DFT results

- Si(111)-2×2 with adatoms plus rest atoms, clean, C atom (bonded to 3 H and O) of intact adsorbed MeOH, coverage = 0.65/nm2: PBEsol ΔSCF on r2SCAN+rVV10 geometries (remark: not checked against measurements; the real surface's full reconstruction is left out; less sure, as electrons probably drifted into a level that the hole pulls down) C 1s ΔBE vs. C bonded to 3 H and O in MeOH gas -0.10 eV
- F diffusion in bulk hcp Ru: RPBE (remark: the same calculation in r2SCAN missed its lab check) interstitial F migration barrier 0.44 eV
- amorphous multicomponent oxide with In, Ga and Zn cations in a mole ratio of 2:3:1, O atom (bonded to 1 Ga and 2 Zn; 2.90 Å from the defect) at interstitial H (charge -1; as a hydroxyl; nearest metals Ga at 2.3 Å, In at 2.8 Å, In at 2.8 Å, In at 2.9 Å and Ga at 2.9 Å): LAK on r2SCAN geometries (remark: such values missed their lab check; a learned potential made the glass; metals trap two of the electrons, and in HSE06 such forms are almost never as stable as charge +1; includes a lasting rearrangement of the glass) C_Q(¹⁷O) 4.07 MHz
- fluorinated monoclinic HfO2(-111) surface with 18.3 F atoms per nm², one impact of a neutral 50 eV Ne atom, 0° incidence (along the normal), aimed 0.1 Å from the top Hf atom, passing an F 1.8 Å above the top at 0.54 Å and an Hf at the top at 0.10 Å, slab temperature 0 K, depths from the uppermost host atom, positive into the slab: r2SCAN molecular dynamics (remark: one trajectory, not a mean) slab kinetic energy at 26 fs 20.92 eV, slab kinetic energy at 46.9 fs 19.15 eV, slab kinetic energy at 66.9 fs 18.85 eV, slab kinetic energy at 80.2 fs 16.58 eV, slab kinetic energy at 100 fs 11.96 eV, slab kinetic energy at 141 fs 11.60 eV